Relaxed structures from a DFT study of C on Si's site near the interface of SiO2 on the polar faces of 4H-SiC (model 3)

They can include metastable forms and reference structures, such as a clean host or a free molecule. Learned potentials proposed many of the starting structures, and made any amorphous part.

A periodic cell (C92H8O62Si118), relaxed in HSE06:
280
Lattice="11.0972 0 0 -0.4268 11.089 0 -0.2774 0.1456 26.3739" pbc="T T T"
C 4.113 4.498 0.618
C 3.269 7.487 0.587
C 8.028 0.792 0.68
C 5.025 1.531 0.713
C 10.126 3.018 0.741
C 7.13 3.77 0.681
C 5.501 9.649 0.684
C 0.035 0.059 0.759
C 1.953 2.187 0.76
C 1.149 5.225 0.757
C 9.292 5.974 0.798
C 6.307 6.714 0.77
C 0.33 8.178 0.802
C 8.509 8.982 0.824
C 2.409 10.417 0.842
Si 9.768 1.269 1.287
Si 6.734 2.033 1.319
Si 3.709 2.755 1.252
Si 8.844 4.248 1.329
Si 5.843 4.986 1.312
Si 2.861 5.745 1.275
Si 5.005 7.945 1.307
Si 4.183 10.89 1.293
Si 0.723 3.502 1.351
Si -0.109 6.462 1.378
Si 8.025 7.209 1.36
Si 2.027 8.663 1.38
Si 10.226 9.451 1.419
Si 7.172 10.186 1.373
Si 1.623 0.549 1.633
C 9.729 1.282 3.208
C 6.728 2.028 3.206
C 3.721 2.767 3.175
C 0.747 3.505 3.24
C 8.853 4.244 3.221
C 5.858 4.986 3.2
C 2.884 5.738 3.185
C 8.015 7.222 3.24
C 5.007 7.948 3.203
C 7.165 10.169 3.245
C 4.168 10.894 3.206
C -0.098 6.466 3.259
C 2.04 8.673 3.266
C 10.176 9.433 3.293
C 1.614 0.55 3.422
Si 8.44 2.516 3.843
Si 5.437 3.262 3.826
Si 2.459 4.009 3.836
Si 7.576 5.481 3.843
Si 4.584 6.223 3.837
Si 6.301 0.305 3.854
Si 3.345 1.055 3.894
Si 0.311 1.8 3.915
Si 10.565 4.743 3.867
Si 1.611 6.952 3.877
Si 9.726 7.703 3.887
Si 6.722 8.439 3.854
Si 3.743 9.176 3.868
Si 8.879 10.659 3.88
Si 0.768 9.892 3.953
C 6.304 0.303 5.746
C 8.441 2.52 5.739
C 5.447 3.264 5.724
C 2.467 4.01 5.737
C 7.582 5.484 5.736
C 4.591 6.227 5.732
C 6.725 8.438 5.746
C 3.333 1.054 5.778
C 0.325 1.796 5.792
C 10.577 4.748 5.758
C 1.616 6.961 5.768
C 9.724 7.705 5.775
C 3.743 9.183 5.761
C 0.764 9.91 5.823
C 8.872 10.656 5.77
Si 1.616 0.562 6.412
Si 9.718 1.294 6.388
Si 6.728 2.031 6.355
Si 3.747 2.783 6.374
Si 0.763 3.524 6.39
Si 8.869 4.252 6.36
Si 5.871 4.993 6.352
Si 2.893 5.731 6.379
Si -0.09 6.474 6.392
Si 8.012 7.21 6.37
Si 5.019 7.947 6.375
Si 2.045 8.68 6.415
Si 10.148 9.424 6.418
Si 7.16 10.159 6.377
Si 4.175 10.903 6.39
C 6.729 2.029 8.236
C 8.881 4.259 8.239
C 5.871 4.997 8.235
C 1.613 0.565 8.305
C 9.726 1.291 8.262
C 3.743 2.783 8.252
C 0.771 3.524 8.276
C 2.892 5.738 8.267
C -0.081 6.487 8.28
C 8.021 7.214 8.251
C 5.019 7.949 8.261
C 2.042 8.69 8.303
C 10.152 9.431 8.309
C 7.163 10.154 8.264
C 4.167 10.903 8.272
Si 7.165 3.765 8.835
Si 10.997 0.071 8.936
Si 8.02 0.796 8.868
Si 5.012 1.547 8.878
Si 2.051 2.294 8.924
Si 10.157 3.015 8.877
Si 4.162 4.501 8.888
Si 1.19 5.25 8.915
Si 9.308 5.99 8.879
Si 6.315 6.726 8.866
Si 3.316 7.456 8.921
Si 8.448 8.927 8.921
Si 5.45 9.674 8.893
Si 2.464 10.415 8.931
Si 0.338 8.206 8.95
C 8.022 0.789 10.742
C 7.174 3.77 10.696
C 6.325 6.734 10.74
C -0.105 0.08 10.849
C 5.006 1.548 10.758
C 2.06 2.301 10.827
C 10.163 3.007 10.753
C 4.156 4.505 10.772
C 1.189 5.255 10.81
C 9.327 5.997 10.76
C 3.311 7.46 10.819
C 8.459 8.919 10.829
C 5.448 9.676 10.78
C 2.459 10.422 10.834
C 0.346 8.221 10.87
Si 6.733 2.038 11.281
Si 8.893 4.261 11.307
Si 5.882 5.002 11.296
Si 1.612 0.583 11.447
Si 9.687 1.316 11.439
Si 0.758 3.528 11.415
Si 8.031 7.171 11.427
Si 5.032 7.941 11.388
Si 7.165 10.16 11.385
Si 4.175 10.916 11.416
Si 3.777 2.797 11.476
Si 2.89 5.732 11.463
Si -0.077 6.485 11.461
Si 2.06 8.704 11.505
Si 10.152 9.447 11.505
C 6.734 2.017 13.089
C 8.928 4.275 13.128
C 5.872 5.011 13.108
C 1.606 0.615 13.347
C 0.745 3.537 13.289
C 8.037 7.124 13.347
C 5.045 7.916 13.26
C 7.154 10.142 13.258
C 4.184 10.917 13.319
C 9.647 1.335 13.391
C 3.819 2.81 13.428
C 2.897 5.734 13.369
C -0.054 6.492 13.376
C 2.086 8.729 13.459
C 10.152 9.47 13.456
Si 6.334 0.362 13.778
Si 0.282 1.852 13.846
Si 4.644 6.168 13.842
Si 6.759 8.379 13.823
Si 3.352 1.086 13.945
Si 8.291 2.686 13.856
Si 5.655 3.326 13.871
Si 10.555 4.756 13.875
Si 7.549 5.284 13.862
Si 1.658 6.976 14.042
Si 9.723 7.687 13.998
Si 3.869 9.179 13.983
Si 0.791 9.993 14.031
Si 8.791 10.683 13.992
Si 2.445 4.001 14.084
C 7.171 3.757 15.09
O 6.47 0.582 15.395
O 6.753 8.294 15.445
O 0.012 1.976 15.54
O 10.264 4.757 15.511
O 4.878 5.98 15.454
H 9.703 7.66 15.481
O 3.277 0.93 15.589
O 2.186 3.936 15.623
O 4.254 9.139 15.617
O 8.487 10.71 15.632
O 1.678 7.086 15.697
O 0.901 10.244 15.69
H 7.165 3.759 16.174
Si 7.132 11.116 16.449
Si 2.238 0.185 16.547
Si 5.601 8.742 16.483
C 0.427 2.182 16.713
Si 10.616 4.693 17.06
Si 4.774 6.046 17.053
Si 1.861 6.588 17.225
O 1.256 1.391 17.269
O 6.33 9.96 17.27
O -0.122 3.078 17.448
O 7.949 1.203 17.472
O 5.336 7.513 17.49
O 0.774 5.483 17.601
O 3.276 5.949 17.559
O 5.541 4.828 17.773
O 2.521 10.67 17.831
O 9.437 5.301 17.993
O 1.684 7.748 18.354
Si 7.6 1.652 18.965
O 7.006 3.146 19.03
Si 5.679 4.059 19.185
Si 9.603 6.12 19.411
O 10.452 7.517 19.425
Si 2.49 10.501 19.442
O 4.425 3.11 19.591
O 6.539 0.639 19.66
Si 0.85 8.115 19.694
O 8.988 1.607 19.801
O 3.78 9.584 19.837
O 1.099 9.732 19.826
O 8.11 6.52 19.868
O 2.984 0.892 20.116
O 5.895 5.168 20.342
O 10.36 5.06 20.383
O 5.856 7.824 20.454
Si 6.74 6.493 20.721
Si 3.814 2.144 20.753
Si 4.739 8.889 20.958
O 1.32 7.547 21.149
Si 6.26 0.552 21.264
Si 9.028 1.643 21.412
O 5.013 1.5 21.63
O 5.536 10.109 21.68
O 2.926 3.026 21.765
O 9.385 3.123 21.904
Si 10.333 4.423 21.863
O 10.11 0.613 22.008
O 7.578 1.164 21.973
O 3.774 8.098 21.972
O 2.768 5.664 22.104
O 7.146 6.37 22.287
Si 2.444 7.241 22.278
O 0.685 4.081 22.456
Si 2.284 4.219 22.639
O 9.643 5.51 22.814
O 8.768 9.612 23.283
Si 8.237 5.98 23.404
Si 9.504 11.041 23.464
O 2.028 7.591 23.842
O -0.124 11.046 24.131
O 2.693 4.169 24.22
O 8.642 7.257 24.283
Si 8.064 8.726 24.437
O 9.014 0.806 24.471
O 7.7 4.925 24.47
O 6.459 8.633 24.537
O 5.249 4.087 24.632
O 7.156 2.433 24.673
O 3.971 9.093 24.682
O 5.945 11.109 24.683
O 4.067 6.384 24.763
Si 3.171 7.719 25.045
Si 3.9 4.804 25.122
Si 7.584 0.991 25.202
Si 6.739 3.872 25.202
Si 5.382 9.675 25.205
Si 0.823 0.404 25.583
O 1.363 1.973 25.733
O 8.557 9.395 25.812
O 1.745 10.563 25.808
H 4.752 1.66 25.989
H 9.886 3.186 26.018
H 0.817 5.362 26.033
H 9.045 6.14 26.083
H 6.05 6.86 26.05
H 0.05 8.336 26.08

A periodic cell (C92H8O62Si118), relaxed in HSE06:
280
Lattice="11.0972 0 0 -0.4268 11.089 0 -0.2774 0.1456 26.3739" pbc="T T T"
C 4.117 4.499 0.625
C 3.276 7.487 0.589
C 8.034 0.795 0.679
C 5.028 1.531 0.714
C 10.13 3.018 0.74
C 7.131 3.77 0.682
C 5.507 9.651 0.685
C 0.04 0.059 0.759
C 1.957 2.187 0.761
C 1.154 5.225 0.757
C 9.295 5.972 0.797
C 6.312 6.715 0.772
C 0.335 8.177 0.802
C 8.514 8.983 0.824
C 2.413 10.416 0.842
Si 9.773 1.269 1.285
Si 6.737 2.032 1.318
Si 3.713 2.755 1.253
Si 8.846 4.247 1.327
Si 5.846 4.987 1.314
Si 2.865 5.746 1.278
Si 5.011 7.945 1.307
Si 4.188 10.889 1.293
Si 0.727 3.502 1.35
Si -0.105 6.46 1.377
Si 8.029 7.209 1.357
Si 2.032 8.662 1.379
Si 10.231 9.45 1.418
Si 7.177 10.187 1.372
Si 1.627 0.548 1.633
C 9.732 1.279 3.208
C 6.73 2.026 3.206
C 3.724 2.764 3.177
C 0.749 3.502 3.24
C 8.855 4.241 3.221
C 5.86 4.984 3.203
C 2.886 5.736 3.187
C 8.018 7.22 3.24
C 5.01 7.945 3.204
C 7.168 10.166 3.245
C 4.171 10.891 3.206
C -0.096 6.463 3.259
C 2.043 8.669 3.266
C 10.18 9.43 3.292
C 1.617 0.546 3.422
Si 8.442 2.513 3.841
Si 5.439 3.259 3.826
Si 2.461 4.006 3.836
Si 7.577 5.478 3.843
Si 4.585 6.22 3.837
Si 6.304 0.301 3.852
Si 3.348 1.051 3.894
Si 0.313 1.796 3.913
Si 10.566 4.74 3.866
Si 1.612 6.948 3.877
Si 9.728 7.7 3.885
Si 6.724 8.436 3.853
Si 3.745 9.172 3.867
Si 8.882 10.656 3.878
Si 0.771 9.888 3.952
C 6.306 0.297 5.745
C 8.441 2.515 5.739
C 5.448 3.259 5.724
C 2.467 4.004 5.738
C 7.581 5.478 5.737
C 4.591 6.22 5.733
C 6.725 8.432 5.747
C 3.334 1.048 5.778
C 0.325 1.791 5.791
C 10.576 4.743 5.758
C 1.616 6.955 5.768
C 9.724 7.699 5.774
C 3.744 9.177 5.761
C 0.766 9.903 5.824
C 8.873 10.65 5.769
Si 1.616 0.556 6.409
Si 9.717 1.287 6.386
Si 6.729 2.025 6.354
Si 3.747 2.777 6.373
Si 0.762 3.518 6.388
Si 8.868 4.246 6.359
Si 5.87 4.987 6.352
Si 2.893 5.725 6.379
Si -0.091 6.469 6.391
Si 8.012 7.204 6.37
Si 5.018 7.939 6.375
Si 2.047 8.672 6.415
Si 10.148 9.419 6.416
Si 7.161 10.152 6.375
Si 4.177 10.897 6.388
C 6.728 2.02 8.236
C 8.878 4.251 8.239
C 5.867 4.988 8.238
C 1.612 0.557 8.301
C 9.723 1.283 8.26
C 3.741 2.776 8.252
C 0.768 3.517 8.276
C 2.89 5.728 8.268
C -0.083 6.48 8.28
C 8.019 7.206 8.252
C 5.015 7.936 8.264
C 2.043 8.678 8.303
C 10.151 9.424 8.305
C 7.164 10.144 8.262
C 4.17 10.894 8.269
Si 7.162 3.756 8.834
Si 10.995 0.062 8.934
Si 8.018 0.786 8.868
Si 5.011 1.54 8.875
Si 2.049 2.286 8.918
Si 10.152 3.005 8.874
Si 4.157 4.492 8.891
Si 1.188 5.244 8.912
Si 9.306 5.983 8.878
Si 6.314 6.715 8.868
Si 3.312 7.44 8.93
Si 0.337 8.201 8.947
Si 8.45 8.918 8.921
Si 5.452 9.659 8.887
Si 2.464 10.405 8.921
C 8.017 0.775 10.743
C 7.166 3.758 10.695
C 6.323 6.718 10.744
C -0.107 0.072 10.845
C 5.001 1.539 10.758
C 2.054 2.295 10.822
C 10.154 2.996 10.751
C 4.148 4.493 10.784
C 1.183 5.249 10.809
C 9.324 5.988 10.76
C 3.302 7.434 10.843
C 8.462 8.908 10.831
C 5.451 9.651 10.77
C 2.462 10.412 10.815
C 0.344 8.218 10.864
Si 6.73 2.026 11.282
Si 8.885 4.251 11.3
Si 5.879 4.989 11.301
Si 1.614 0.57 11.437
Si 9.681 1.301 11.442
Si 0.747 3.522 11.396
Si 8.029 7.161 11.431
Si 5.029 7.921 11.393
Si 7.164 10.142 11.386
Si 4.182 10.893 11.389
Si 3.767 2.784 11.473
Si 2.874 5.7 11.489
Si -0.08 6.487 11.455
Si 2.056 8.704 11.499
Si 10.154 9.443 11.512
C 6.727 2.004 13.09
C 8.912 4.263 13.118
C 5.861 4.993 13.114
C 1.617 0.61 13.32
C 0.711 3.532 13.263
C 5.033 7.884 13.266
C 7.153 10.117 13.259
C 4.208 10.884 13.268
C 9.635 1.318 13.392
C -0.056 6.501 13.367
C 8.034 7.112 13.353
C 2.086 8.737 13.438
C 3.8 2.787 13.456
C 2.862 5.669 13.465
C 10.158 9.47 13.466
Si 6.338 0.339 13.768
Si 6.75 8.357 13.834
Si 3.381 1.024 13.907
Si 0.27 1.833 13.854
Si 8.291 2.67 13.859
Si 5.658 3.31 13.884
Si 10.522 4.772 13.859
Si 7.543 5.272 13.867
Si 4.639 6.138 13.867
Si 1.649 7.006 14.039
Si 9.721 7.691 14.002
Si 3.867 9.167 13.969
Si 8.788 10.669 14.002
Si 2.361 3.882 14.062
Si 0.801 10.015 14.056
C 7.172 3.744 15.094
O 6.467 0.561 15.382
O 3.458 0.802 15.519
O 0.156 2.009 15.483
O 10.232 4.848 15.482
O 4.891 5.932 15.472
H 9.706 7.661 15.483
O 6.732 8.259 15.457
O 4.248 9.133 15.6
O 8.472 10.682 15.635
O 1.947 3.517 15.683
O 1.741 7.215 15.675
O 0.945 10.325 15.693
H 7.179 3.745 16.178
C 1.001 2.635 16.361
Si 7.123 11.107 16.449
Si 2.315 0.292 16.531
Si 5.579 8.74 16.483
Si 10.64 4.777 17.033
O 1.652 1.686 17.087
Si 4.738 6.045 17.066
Si 1.869 6.759 17.222
O 0.236 3.324 17.27
O 6.317 9.95 17.269
O 7.915 1.204 17.462
O 0.643 5.815 17.505
O 3.202 5.912 17.466
O 5.263 7.522 17.495
O 5.495 4.841 17.806
O 2.519 10.707 17.837
O 9.444 5.261 18.029
O 1.806 7.855 18.408
Si 7.597 1.66 18.957
O 7.01 3.16 19.019
Si 5.695 4.078 19.214
Si 9.641 6.148 19.405
O 10.505 7.544 19.397
Si 2.496 10.546 19.441
O 4.44 3.147 19.641
O 6.53 0.661 19.666
Si 0.88 8.174 19.713
O 8.987 1.601 19.785
O 3.784 9.622 19.85
O 8.151 6.578 19.86
O 1.103 9.788 19.86
O 3 0.926 20.135
O 5.95 5.2 20.348
O 10.393 5.121 20.416
O 5.872 7.855 20.436
Si 6.778 6.54 20.711
Si 3.827 2.164 20.786
Si 4.749 8.913 20.954
O 1.334 7.583 21.164
Si 6.268 0.568 21.272
Si 9.041 1.649 21.393
O 5.027 1.516 21.659
O 5.55 10.124 21.689
O 2.938 3.037 21.803
O 9.399 3.134 21.867
Si 10.341 4.436 21.87
O 10.123 0.624 22.003
O 7.595 1.174 21.972
O 3.798 8.1 21.967
O 2.768 5.675 22.106
O 7.179 6.427 22.28
Si 2.461 7.256 22.28
O 0.687 4.087 22.471
Si 2.283 4.235 22.654
O 9.637 5.484 22.854
O 8.78 9.62 23.28
Si 8.238 6.001 23.412
Si 9.515 11.051 23.457
O 2.048 7.597 23.847
O -0.114 11.052 24.127
O 2.676 4.196 24.239
O 8.666 7.27 24.293
Si 8.081 8.737 24.438
O 9.026 0.809 24.472
O 7.644 4.972 24.475
O 6.476 8.644 24.54
O 5.23 4.051 24.644
O 7.191 2.451 24.672
O 3.986 9.095 24.685
O 5.952 11.123 24.686
O 4.089 6.383 24.772
Si 3.189 7.72 25.047
Si 3.9 4.806 25.132
Si 7.597 1.001 25.199
Si 6.731 3.877 25.202
Si 5.395 9.684 25.204
Si 0.829 0.404 25.581
O 1.37 1.973 25.735
O 8.569 9.406 25.816
O 1.75 10.562 25.808
H 4.754 1.66 25.99
H 9.89 3.184 26.017
H 0.823 5.362 26.034
H 9.047 6.139 26.082
H 6.057 6.859 26.052
H 0.054 8.334 26.079

A periodic cell (C92H8O62Si118, charge -1, net moment 1 μB), relaxed in HSE06:
280
Lattice="11.0972 0 0 -0.4268 11.089 0 -0.2774 0.1456 26.3739" pbc="T T T"
C 4.116 4.483 0.591
C 3.27 7.478 0.599
C 8.036 0.777 0.68
C 5.028 1.514 0.712
C 7.141 3.758 0.682
C 5.512 9.637 0.702
C 0.036 0.043 0.771
C 1.953 2.17 0.762
C 10.127 3.001 0.75
C 1.149 5.208 0.759
C 9.292 5.958 0.81
C 6.31 6.701 0.778
C 0.33 8.161 0.811
C 8.51 8.967 0.827
C 2.41 10.402 0.852
Si 3.711 2.741 1.239
Si 9.769 1.251 1.293
Si 6.74 2.017 1.311
Si 8.846 4.232 1.339
Si 5.844 4.968 1.303
Si 2.864 5.728 1.266
Si 5.008 7.931 1.315
Si 4.186 10.873 1.298
Si 0.723 3.484 1.356
Si -0.11 6.444 1.383
Si 8.025 7.194 1.365
Si 2.026 8.647 1.389
Si 10.224 9.434 1.423
Si 7.178 10.173 1.381
Si 1.622 0.532 1.639
C 9.723 1.26 3.217
C 6.722 2.006 3.205
C 3.715 2.746 3.171
C 0.74 3.483 3.247
C 8.848 4.221 3.231
C 5.85 4.963 3.198
C 2.878 5.714 3.183
C 8.009 7.201 3.248
C 5.002 7.926 3.212
C 4.162 10.872 3.212
C -0.105 6.443 3.267
C 2.033 8.65 3.275
C 10.17 9.41 3.3
C 7.162 10.147 3.255
C 1.607 0.527 3.429
Si 8.432 2.492 3.848
Si 5.429 3.239 3.825
Si 2.452 3.986 3.837
Si 7.566 5.458 3.847
Si 4.576 6.198 3.839
Si 6.295 0.282 3.857
Si 3.338 1.033 3.897
Si 0.303 1.776 3.922
Si 10.557 4.72 3.875
Si 1.604 6.926 3.881
Si 9.718 7.68 3.894
Si 6.715 8.417 3.862
Si 3.735 9.152 3.874
Si 8.873 10.636 3.889
Si 0.76 9.869 3.96
C 8.427 2.491 5.745
C 5.432 3.234 5.726
C 2.451 3.98 5.741
C 7.566 5.455 5.743
C 4.575 6.195 5.736
C 6.29 0.273 5.751
C 3.319 1.025 5.782
C 0.31 1.766 5.8
C 10.56 4.719 5.767
C 1.6 6.93 5.773
C 9.708 7.675 5.783
C 6.709 8.408 5.755
C 3.727 9.152 5.768
C 0.75 9.879 5.832
C 8.859 10.626 5.779
Si 1.6 0.53 6.42
Si 9.702 1.263 6.398
Si 6.714 2.001 6.36
Si 3.731 2.753 6.378
Si 0.746 3.494 6.397
Si 8.851 4.222 6.369
Si 5.854 4.962 6.358
Si 2.876 5.7 6.386
Si -0.108 6.444 6.403
Si 7.995 7.179 6.38
Si 5.001 7.913 6.383
Si 2.029 8.646 6.425
Si 10.133 9.393 6.43
Si 7.146 10.128 6.385
Si 4.159 10.871 6.395
C 6.709 1.993 8.24
C 8.855 4.223 8.248
C 5.847 4.961 8.241
C 1.591 0.526 8.312
C 9.703 1.255 8.27
C 3.719 2.748 8.255
C 0.745 3.489 8.283
C 2.866 5.701 8.273
C -0.108 6.451 8.291
C 7.997 7.178 8.261
C 4.992 7.907 8.269
C 2.018 8.647 8.312
C 10.131 9.394 8.319
C 7.144 10.116 8.27
C 4.146 10.863 8.273
Si 7.138 3.728 8.847
Si 7.998 0.757 8.881
Si 4.99 1.508 8.875
Si 2.024 2.258 8.927
Si 10.129 2.977 8.89
Si 4.136 4.466 8.894
Si 1.163 5.216 8.925
Si 9.28 5.953 8.896
Si 6.29 6.687 8.88
Si 3.288 7.413 8.942
Si 8.427 8.889 8.937
Si 5.431 9.63 8.894
Si 2.441 10.37 8.937
Si 10.545 11.122 8.95
Si 0.314 8.168 8.97
C 4.979 1.501 10.747
C 7.136 3.729 10.706
C 7.993 0.743 10.755
C 2.023 2.263 10.825
C 10.124 2.965 10.766
C 4.12 4.465 10.778
C 1.15 5.218 10.816
C 9.288 5.954 10.776
C 6.292 6.69 10.753
C 8.435 8.875 10.844
C 5.426 9.619 10.771
C 2.432 10.366 10.834
C 3.273 7.405 10.851
C 0.312 8.175 10.889
C 10.533 11.127 10.856
Si 6.703 1.993 11.291
Si 8.853 4.218 11.328
Si 5.846 4.962 11.315
Si 1.585 0.534 11.444
Si 0.713 3.495 11.415
Si 5 7.894 11.406
Si 7.135 10.109 11.402
Si 4.158 10.859 11.393
Si 9.655 1.27 11.469
Si 3.747 2.748 11.451
Si 2.843 5.672 11.49
Si -0.122 6.439 11.489
Si 7.995 7.132 11.455
Si 2.02 8.654 11.542
Si 10.126 9.408 11.534
C 6.695 1.97 13.093
C 8.869 4.224 13.143
C 5.815 4.973 13.127
C 1.589 0.569 13.314
C 0.678 3.508 13.279
C 4.994 7.864 13.273
C 7.12 10.083 13.267
C 4.179 10.85 13.261
C 9.608 1.286 13.425
C 3.785 2.747 13.39
C 2.825 5.639 13.444
C -0.121 6.438 13.395
C 7.988 7.084 13.377
C 2.039 8.664 13.514
C 10.13 9.432 13.478
Si 6.311 0.307 13.789
Si 3.354 0.997 13.876
Si 0.252 1.803 13.867
Si 8.246 2.636 13.889
Si 5.62 3.277 13.874
Si 7.498 5.239 13.887
Si 4.587 6.126 13.875
Si 6.705 8.331 13.869
Si 2.374 3.852 13.989
Si 10.46 4.715 13.958
Si 9.679 7.654 14.029
Si 3.826 9.144 13.985
Si 8.757 10.622 14.023
Si 1.565 6.901 14.107
Si 0.769 9.982 14.083
C 7.11 3.712 15.1
O 6.47 0.542 15.39
O 3.441 0.804 15.483
O 0.25 2.017 15.495
O 4.762 5.979 15.484
H 9.659 7.631 15.507
O 6.653 8.235 15.491
O 2.135 3.422 15.599
O 10.136 4.72 15.568
O 4.21 9.181 15.597
O 8.441 10.57 15.636
O 0.929 10.327 15.709
O 1.487 6.846 15.756
C 1.213 2.609 16.239
H 7.111 3.71 16.182
Si 2.33 0.289 16.526
Si 5.52 8.784 16.515
Si 7.144 11.133 16.484
O 1.722 1.714 17.108
Si 4.623 6.085 17.086
Si 10.146 4.642 17.226
O 8.114 1.295 17.281
Si 1.613 6.282 17.297
O 6.298 9.981 17.288
O 3.119 5.767 17.518
O 5.078 7.591 17.509
O 0.619 5.044 17.574
O 9.452 3.329 17.781
O 5.552 4.979 17.765
O 2.584 10.687 17.784
O 9.422 5.977 17.891
O 1.451 7.474 18.396
Si 8.258 2.22 18.617
O 7.252 3.485 18.948
Si 5.818 4.161 19.134
O 6.991 1.076 19.438
O 4.565 3.165 19.422
Si 9.545 6.437 19.437
Si 2.59 10.578 19.389
O 9.389 1.779 19.733
O 10.373 7.823 19.683
Si 0.858 8.166 19.741
O 3.88 9.659 19.741
O 1.233 9.751 19.769
O 8.064 6.718 19.974
O 3.094 0.969 20.068
O 10.3 5.25 20.277
O 5.898 5.227 20.358
Si 3.978 2.238 20.622
O 5.812 7.859 20.553
Si 6.706 6.546 20.801
Si 6.553 0.801 20.936
Si 4.838 9.093 20.922
O 1.427 7.599 21.162
Si 9.257 1.742 21.32
O 5.23 1.63 21.426
O 5.776 10.332 21.367
O 3.112 3.18 21.631
Si 10.458 4.588 21.741
O 7.782 1.346 21.869
O 9.701 3.183 21.892
O 10.219 0.623 22.001
O 3.807 8.452 22.015
O 3.083 5.855 22.072
O 0.889 4.418 22.217
Si 2.598 7.401 22.258
O 7.128 6.343 22.364
Si 2.481 4.399 22.481
O 9.705 5.578 22.767
O 8.763 9.625 23.281
Si 8.298 5.973 23.403
Si 9.513 11.055 23.431
O 2.098 7.63 23.828
O 2.782 4.249 24.097
O -0.131 11.009 24.15
O 8.662 7.255 24.305
Si 8.078 8.725 24.432
O 9.034 0.815 24.464
O 7.837 4.877 24.482
O 6.47 8.622 24.548
O 5.325 4.168 24.618
O 7.139 2.418 24.687
O 3.979 9.128 24.73
O 5.967 11.098 24.693
O 4.123 6.43 24.803
Si 3.944 4.838 25.081
Si 3.193 7.743 25.058
Si 7.605 0.983 25.191
Si 6.797 3.881 25.192
Si 5.408 9.673 25.22
Si 0.816 0.386 25.585
O 1.357 1.959 25.738
O 8.56 9.392 25.819
O 1.741 10.551 25.823
H 4.76 1.637 25.988
H 9.883 3.169 26.027
H 0.81 5.342 26.036
H 9.039 6.121 26.094
H 6.054 6.856 26.058
H 0.049 8.319 26.088
